* VMn2Al3 (P4mm): r2SCAN absorptive part of the interband relative permittivity at 3 eV 18, absorptive part of the interband relative permittivity at 5 eV 11
* Ba6Au3Ga (P2_1/m): r2SCAN absolute local spin moment on Ga including SOC 0.26 Bohr magnetons
* Y4Ga2O9 (Pbcn): r2SCAN shifted to the HSE06 gap index of refraction along a at a wavelength of 589 nm 1.94, index of refraction along b at a wavelength of 589 nm 1.96, n_c(589 nm) 1.98
* Ba2Ir2Ga (C2/c): r2SCAN number of 5p electrons per barium atom in filled states 5.9, barium 5p band centre (filled states only, Fermi level at zero) -13.54 eV, number of 5d electrons per iridium atom in filled states 8.4, iridium 5d band centre (filled states only, Fermi level at zero) -2.10 eV, number of 4s electrons per gallium atom in filled states 1.5, gallium 4s band centre (filled states only, Fermi level at zero) -6.41 eV
* KV(HPO3)2 (Cmc2_1): r2SCAN+U absolute value of the nuclear quadrupole coupling constant of vanadium 8.80 MHz, V NQR frequency ν_NQR (highest line) 1.70 MHz
* Rb2YNpS4 (P2/m): r2SCAN+rVV10 mean atomic volume 28 Å³ per atom
* CaY2Si2 (P4/mbm): r2SCAN real permittivity ε′ at 633 nm 5.8, imaginary part of the dielectric function at 633 nm 17
* Mg5Au3In (P6_3/mcm): r2SCAN computed band gap with SOC 0.00 eV
* V2Zn3 (I4/mmm): r2SCAN absorptive part of the interband relative permittivity at 0.5 eV 30, absorptive part of the interband relative permittivity at 0.75 eV 30, absorptive part of the interband relative permittivity at 1 eV 22, absorptive part of the interband relative permittivity at 1.25 eV 16, absorptive part of the interband relative permittivity at 1.5 eV 19, absorptive part of the interband relative permittivity at 2 eV 26
* In2AlF9 (P321): r2SCAN + SOC hole-band spin splitting 0.00 meV, energy separation of the spin-split conduction bands 0.00 meV
* ordered Mg0.5Zn0.5S (Pmn2_1): HSE06 computed energy band gap 3.9 eV
* Ba2La2Se5 (Cmce): HSE06 computed energy band gap 2.1 eV
* Ho2GeI2 (R-3m): HSE06 (remark: 4f levels left out) computed energy band gap 0.5 eV
* Ca4Pd2Zn3 (C2/m): r2SCAN unscreened plasma frequency 3.62 eV, root mean square (RMS) electron velocity on the Fermi surface 4.84 ×10⁵ m/s, electrical resistivity times electron MFP 19.7 ×10⁻¹⁶ Ω m², minimum plasma frequency 3.08 eV, highest plasma frequency ω_p in any direction 4.02 eV, resistivity–mean free path product along the best axis 16.7 ×10⁻¹⁶ Ω m²
* Ti5Au2C3 (R-3m): r2SCAN C11 311 GPa, C12 134 GPa, C13 102 GPa, C33 338 GPa, C44 56.6 GPa, C14 -0.8 GPa
* Rb2RhBr2Cl4 (I4/mmm): r2SCAN+rVV10 EFG tensor eigenvalue V_zz for Rb -0.17 ×10²¹ V/m², quadrupole asymmetry parameter for rubidium 0.00, absolute value of the nuclear quadrupole coupling constant of rubidium 0.533 MHz, Rb NQR frequency ν_NQR (highest line) 0.266 MHz, EFG tensor eigenvalue V_zz for Rh 9.53 ×10²¹ V/m², quadrupole asymmetry parameter for rhodium 0.00
* Ca3TaNb2N6 (C2/m): r2SCAN calcium 3d density of states at the Fermi energy per eV per calcium atom 0.17, tantalum 5d density of states at the Fermi energy per eV per tantalum atom 0.55, niobium 4d density of states at the Fermi energy per eV per niobium atom 1.22, nitrogen 2p density of states at the Fermi energy per eV per nitrogen atom 0.15
* Cs2RbIrCl6 (Fm-3m): r2SCAN+rVV10 number of 3p electrons per chlorine atom in filled states 5.6, occupied Cl 3p band center relative to the valence band maximum -2.85 eV
* K3Mo2O7Br (P6_3/mmc): r2SCAN shifted to the HSE06 gap long-wavelength limit of the optical refractive index n_∞ 1.84, optical permittivity ε_opt 3.38, index of refraction n for 589 nm light 1.88, long-wavelength birefringence 0.084, birefringence (λ = 589 nm) 0.091, Abbe no. 29
* GaSeBr7 (Pc): r2SCAN+rVV10 shifted to the HSE06 gap E_onset (direct absorption, α = 1/μm) 3.18 eV, computed absorption threshold measured from the band-gap energy 0.05 eV, E_onset (direct absorption, α = 10/μm) 3.24 eV, absorption coefficient at 589 nm from direct transitions 0.00 per μm, limiting efficiency of a 0.5-micrometre-thick solar cell based on the direct absorption spectrum 2.9 %
* potassium triselenide (Cmc2_1): r2SCAN+rVV10 C44 10.9 GPa, C55 15.2 GPa, C66 11.8 GPa
* Cs4NpCl7 (C2/m): r2SCAN+rVV10 ΔE_f -2.4 eV/atom
* Mg3Co2O7 (Cmc2_1): r2SCAN+U energy above the hull (EAH) 137 meV per atom, volumetric mass density 4.57 g cm⁻³
* Sc3BiSb2 (Immm): r2SCAN+rVV10 N(E_F) with SOC 0.16 per eV per atom
* Tl2EuP4O12 (I-4): r2SCAN number of 6s electrons per thallium atom in filled states 1.9, occupied Tl 6s band center relative to the valence band maximum -6.74 eV, number of 6p electrons per thallium atom in filled states 0.5, occupied Tl 6p band center relative to the valence band maximum -7.69 eV, number of 5d electrons per europium atom in filled states 0.8, occupied Eu 5d band center relative to the valence band maximum -8.19 eV
* NiSi4P4 (P1): r2SCAN interband transition threshold 0.31 eV, solar energy absorption of an opaque layer 58 %, visible light transmittance of a 10 nm film 28 %, width of the hyperbolic frequency range 0.00 eV, interband ε_2 averaged over 800–2500 nm 8.6
* Cr8O21 (P-1): r2SCAN+U magnetic moment per atom 0.0 μB/atom
* nickelskutterudite (NiAs3): r2SCAN computed energy band gap 0.0 eV
* Rb4CeDy3S8 (R-3m): r2SCAN+rVV10 average volume of rubidium atoms by Bader partitioning 27.3 Å^3, average volume of cerium atoms by Bader partitioning 20.2 Å^3, average volume of dysprosium atoms by Bader partitioning 16.0 Å^3, average volume of sulfur atoms by Bader partitioning 32.9 Å^3
* Fe2Ni5Ga (Fmmm): r2SCAN + SOC magnetic polarization J (spin only) 1.10 T
* Ta3ReRu (P4/mmm): r2SCAN magnetic moment on the ruthenium atom 0.31 Bohr magnetons
* Hf2TiAg (P4/mmm): r2SCAN mean Bader charge on hafnium atoms 0.21 e, mean Bader charge on titanium atoms 0.64 e, mean Bader charge on silver atoms -1.06 e